| Crystal | Case | Method | Remark | Result |
|---|---|---|---|---|
| amorphous Al$_{2}$O$_{3}$ surface with an OH density of 7.2 nm⁻² | reaction [C6H6N]* + Ru(EtCp)2 → EtCp* + [C6H6N]Ru(EtCp) (Ru(EtCp)2 = bis(ethylcyclopentadienyl)ruthenium) at a full inhibitor layer of aniline (bound by aniline + OH* → C6H6N* + H2O; 4.5 per nm²), 1.11 nm² of surface per supercell | optB88-vdW//r²SCAN+rVV10 | not checked against measurements; a surface atom is drawn up, over an unknown barrier; an inhibitor lifts off the surface, over an unknown barrier; from a constrained structure, not a true saddle; one patch of a glass that a learned potential made; the slab has a lower form | TS energy relative to separated reactants 4.89 eV; activation barrier relative to the adsorbed state 5.77 eV |
| amorphous SiO$_{2}$ surface with an OH density of 4.1 nm⁻² | reaction [C2H3O2]* + HfCp(NMe2)3 → NMe2* + [C2H3O2]Hf(C5H5)(NMe2)2 (HfCp(NMe2)3 = (cyclopentadienyl)tris(dimethylamido)hafnium) at a full inhibitor layer of acetic acid (bound by AcOH + OH* → C2H3O2* + H2O; 3.4 per nm²), 1.45 nm² of surface per supercell | ωB97M-V//r²SCAN+rVV10 | not checked against measurements; an unconfirmed saddle; one patch of a glass that a learned potential made; the slab has a lower form | TS energy relative to separated reactants -0.15 eV; activation barrier relative to the adsorbed state 0.72 eV |
| W (110), bare | reaction HfCp2Me2 → Hf(C5H5)2Me* + Me* (HfCp2Me2 = bis(cyclopentadienyl)dimethylhafnium) at a full inhibitor layer of bis(dimethylamino)dimethylsilane (bound by SiMe2(NMe2)2 → SiC4H12N* + C2H6N*; 1.3 per nm²), 1.48 nm² of surface per supercell | optB88-vdW//r²SCAN+rVV10 | not checked against measurements; an unconfirmed saddle; the inhibitors move aside, over an unknown barrier | TS energy relative to separated reactants 1.52 eV; activation barrier relative to the adsorbed state 2.41 eV; shift of the transition-state energy by the inhibitor, inhibited less uninhibited surface, each at its best site 3.08 eV |
| Ru (0001), bare | reaction AlMe3 → C3H8Al* + H* (by C-H scission; AlMe3 = trimethylaluminium) at a full inhibitor layer of acetic acid (bound by AcOH → C2H3O2* + ½ H2; 7.6 per nm²), 1.57 nm² of surface per supercell | rev-vdW-DF2//r²SCAN+rVV10 | not checked against measurements; from a constrained structure, not a true saddle; the inhibitors move aside, over an unknown barrier | TS energy relative to separated reactants 2.60 eV; activation barrier relative to the adsorbed state 3.22 eV; shift of the transition-state energy by the inhibitor, inhibited less uninhibited surface, each at its best site 3.89 eV |
| amorphous HfO$_{2}$ surface with an OH density of 6.7 nm⁻² | reaction O-[C3H9Si]* + HfCp2Cl2 → O-Hf(C5H5)2Cl* + [C3H9Si]Cl (HfCp2Cl2 = dichlorobis(cyclopentadienyl)hafnium) at a full inhibitor layer of (dimethylamino)trimethylsilane (bound by SiMe3(NMe2) + H* → SiC3H9* + C2H7N; 2.5 per nm²), 1.19 nm² of surface per supercell | optB88-vdW//r²SCAN+rVV10 | not checked against measurements; a higher saddle may lie on the way; an unconfirmed saddle; one patch of a glass that a learned potential made | TS energy relative to separated reactants 2.48 eV; activation barrier relative to the adsorbed state 3.52 eV |
| amorphous Si3N4 with 4.3 NH2 and 4.3 NH per nm² | reaction RuO4 → RuO4* (in which the surface's Si-N bond parts) at a full inhibitor layer of CF3COOH (bound by CF3COOH + NH2* → C2O2F3* + NH3; 3.4 per nm²), less one molecule per cell,, 1.16 nm² cell | r²SCAN+rVV10 | not checked against measurements; a lower path may exist; a structure isn't fully relaxed; from a constrained structure, not a true saddle; its edge-sharing tetrahedra may be unusually reactive; one patch of a glass that a learned potential made; the slab has a lower form | TS energy relative to separated reactants 4.01 eV; activation barrier relative to the adsorbed state 4.62 eV; shift of the transition-state energy by the inhibitor, inhibited less uninhibited surface, each at its best site 3.60 eV |